Simulation summary

When Sr3WN4 (C2/c) is calculated with r²SCAN, the shortest W–N bond length is 1.86 Å and the shortest Sr–N bond length is 2.48 Å.
We ran r²SCAN on Rh2HfGe (I4/mmm) and found that its shortest Rh–Ge bond length is 2.75 Å and its shortest Rh–Hf bond length is 2.75 Å.
We ran r2SCAN+U on Cr2Si2O7 (C2/m, #12) and found that its shortest Si–O bond length is 1.58 Å and its shortest Cr–O bond length is 1.99 Å.
When the niobium nickel germanide Nb4NiGe (P4/mcc, #124) is calculated with r²SCAN, the Ge–Ge nearest-neighbor distance is 2.50 Å, the Ni–Ni nearest-neighbor distance is 2.50 Å and the shortest Nb–Ni bond length is 2.61 Å.